{"formula": "amorphous InGaZnO4 (cooled at 3 K/ps)", "case": "Ga atom (bonded to 5 O; 3.84 Å from the defect) at an O vacancy holding one H (charge +1; as H on metal; the missing O was bonded to 1 In, 1 Ga and 2 Zn; nearest metals Zn at 1.8 Å, In at 2.2 Å, Zn at 2.3 Å, Zn at 3.0 Å and Ga at 3.1 Å)", "xc": "r²SCAN", "remark": "such values missed their lab check; a learned potential made the glass", "⁷¹Ga quadrupolar coupling constant C_Q [MHz]": -10.9, "asymmetry η_Q of the quadrupole coupling tensor": 0.58}